Simulation summary

The removal of one surface atom as NbH(g) on H-covered NbN(100) at a coverage of 7.7 H atoms/nm², starting from the clean surface (0.78 nm² cell) was studied in RPBE//r2SCAN+rVV10 (remark: not checked against measurements; a rebuilt layer, which a real surface needn't reach; an upper bound), where its removal energy at the easiest site found, with any ligands taken from the surface equals 7.42 eV.
The band of the O-H stretch of hydrogen-bonded OH bonded to Ge (the higher in wavenumber of 2 such; one mode per cell) at the reacting site before the step Ge-O-H* + Hf(NMe2)4 → Ge-O-Hf(NMe2)3* + HNMe2 (earlier: GeCl4 binds at O-H and loses Cl as HCl, then H2O replaces the grafted group's Cl with OH, releasing HCl (three times)) on α-cristobalite SiO2(101) surface with 4.9 single silanol groups per nm² (1.6 nm² cell) was studied in r2SCAN+rVV10 (remark: not checked against measurements), where its integrated IR absorption intensity per cell, polarised along the surface normal equals 100 km/mol.
Within binary-encounter-Bethe (BEB) theory on G0W0 levels//ωB97X-D3(BJ), gaseous Te(NH2)(NEtMe) (name: amido(ethylmethylamido)tellurium) (remark: not checked against measurements) is found to have a Maxwellian electron-impact ionization rate coefficient at Te = 2 eV of 1.1e-15 m³/s, a Maxwellian electron-impact ionization rate coefficient at Te = 3 eV of 6.8e-15 m³/s, a Maxwellian electron-impact ionization rate coefficient at Te = 5 eV of 3.5e-14 m³/s and a Maxwellian electron-impact ionization rate coefficient at Te = 10 eV of 1.6e-13 m³/s.
interstitial H in amorphous In-Si-Zn oxide (In:Si:Zn = 3:1:2) (145-atom sample no. 5) was studied in HISS + transition-state theory with r2SCAN prefactors (remark: a learned potential made the glass; the activation energy is too high, to judge by measurements on In-Ga-Zn oxides), where its trap-limited defect diffusivity at 100 °C as log10(D in cm²/s), EF at the CBM, trapping in charge state -1 equals -17.7, its trap-limited defect diffusivity at 200 °C as log10(D in cm²/s), EF at the CBM, trapping in charge state -1 equals -14.2, its trap-limited defect diffusivity at 300 °C as log10(D in cm²/s), EF at the CBM, trapping in charge state -1 equals -11.9 and its trap-limited defect diffusivity at 400 °C as log10(D in cm²/s), EF at the CBM, trapping in charge state -1 equals -10.3.
a free-standing (-111) film of 6 cation layers cut from monoclinic (P21/c) HfO2 (bare, doped with 2 Lu for Hf and 1 O vacancy per 44 Å² cell, dopants in the second cation layer) was studied in r2SCAN+rVV10 (remark: not checked against measurements; includes a move of the O vacancy to the surface), where its smallest separation between lutetium and a vacant oxygen site equals 4.69 Å.
The reaction As-As + HF → As-F + H-As of one molecule with one As-As bond in glassy As2Se3 (at one 2.57 Å bond picked for a low transition state, with the attacked As bonded to 2 Se and 1 As, and the leaving As to 2 Se and 1 As at angles of 93° and 104° to the bond) was studied in r2SCAN on r2SCAN+rVV10 geometries (remark: not checked against measurements; a learned potential made the glass), where its energy of the pre-reaction complex relative to the gas-phase molecule and the bare glass equals -0.20 eV.
Within r2SCAN on r2SCAN+rVV10 geometries, an unsupported (011) nanosheet comprising 12 cationic layers of orthorhombic Pca21-ZrO2 (polar axis c, with 3 H2O taken up on each face and 1 × (H⁺ taken off on the positive face and H⁺ added on the negative face) per 38 Å² cell) (remark: not checked against measurements; some molecules are loosely bound and turn easily; sensitive to the arrangement of H) is found to have a vacuum level (VL) offset of the +P face with respect to the −P face of -0.58 eV.
Within HSE06 on r2SCAN geometries, a Ga atom (bonded to 4 O; to 5 O without the defect; 2.29 Å from the defect) at an O vacancy holding one H (charge +1; as H on metal; the missing O was bonded to 3 In and 1 Ga; nearest metals In at 2.2 Å, In at 2.2 Å, In at 2.2 Å, Ga at 2.3 Å and Ga at 4.0 Å) in amorphous InGaO_x (In/Ga = 2/1) (remark: such values missed their lab check; a learned potential made the glass) is found to have a ⁷¹Ga C_Q of 21.4 MHz.
Within HSE, the Zr_C defect in silicon carbodiimide nitride [Aea2, no. 41] (remark: less sure for a partly filled d or f shell; the host's gap may be too narrow) is found to have a charge-state transition level (1+/0) referenced to the VBM of 1.62 eV and a charge-state transition level (1+/0) under the CBM of 4.16 eV.
Within DD-r2SCAN, the Ga_Zn–V_O center in B4 zinc(II) oxide (net spin 0 μB at charge +3 and 1 μB at charge +2, in a metastable form at charge +2) (remark: one charge is never the lowest (negative U); the pair isn't bound at some charges) is found to have a configuration coordinate displacement ΔQ for the +3/+2 transition of 5.91 amu^½ Å and a maximum ionic displacement between the +3 and +2 charge states of 0.40 Å.
Within r2SCAN on HSE06 geometries, the Au_i defect in α-gallium(III) nitride (charge 0, spin 1/2, about C1 symmetry) is found to have a total spin-up minus spin-down population of the Au atoms of 0.01 electrons, a total spin-up minus spin-down population of the Ga atoms of 0.50 electrons and a total spin-up minus spin-down population of the N atoms of 0.49 electrons.
Within rev-vdW-DF2//r2SCAN+rVV10, the etch step (*Cl)3(*O)(*OH)HfCl → the surface without it + HfCl4(g) (HfCl4 leaving; once the site has reacted with 4 HCl) on m-HfO2(001), clean surface (1.06 nm² cell) (remark: not checked against measurements; a lower path may exist; it's only for a move to another site; the saddle may be that of another motion; the surface is metastable, as it has a lower form) is found to have an activation energy barrier, intermediate as reference of 0.48 eV.